Simulation summary

Ac2Ge2O7 in P2_12_12_1, no. 19 (temperature: 300) was studied in r2SCAN, where its c-axis κ_lat at room temperature from first-principles Boltzmann transport (r²SCAN) equals 1.26 W/(m K).
Within r2SCAN, chalcopyrite ZnSiN2 (temperature: 300, grain: 20) is found to have a c-axis κ_lat at room temperature from first-principles Boltzmann transport (r²SCAN) of 57.89 W/(m K).
BiScTe3 in C2/c, no. 15 (temperature: 300) was studied in r²SCAN+D4, where its c-axis κ_lat at room temperature from first-principles Boltzmann transport (r²SCAN) equals 0.89 W/(m K).
Within r²SCAN+rVV10, CuAuAs2Te2 in Cc, no. 9 (temperature: 300) is found to have a c-axis κ_lat at room temperature from first-principles Boltzmann transport (r²SCAN) of 2.16 W/(m K).
Within r2SCAN, ZnBeTe2 in I-42d, no. 122 (temperature: 300) is found to have a c-axis κ_lat at room temperature from first-principles Boltzmann transport (r²SCAN) of 15.10 W/(m K).
Within r²SCAN+rVV10, alpha-SnS in Pnma (temperature: 300) is found to have a c-axis κ_lat at room temperature from first-principles Boltzmann transport (r²SCAN) of 1.78 W/(m K). When it is measured, the thermal conductivity is 3.03 W/(m K) (single crystal, 298 K, lattice part, before Se alloying).
wurtzite BAs (temperature: 300) was studied in r²SCAN+rVV10, where its c-axis κ_lat at room temperature from first-principles Boltzmann transport (r²SCAN) equals 872.95 W/(m K). Experiment gives BAs (zincblende, F-43m) a thermal conductivity of 1180 W/(m K) (single crystal, 298 K, isotopically pure 11B, highest of many spots, time-domain thermoreflectance).
Within r2SCAN, ZnO (temperature: 300) is found to have a c-axis κ_lat at room temperature from first-principles Boltzmann transport (r²SCAN) of 53.11 W/(m K). In the lab, it shows a thermal conductivity of 54 W/(m K) (single crystal, along c, 300 K).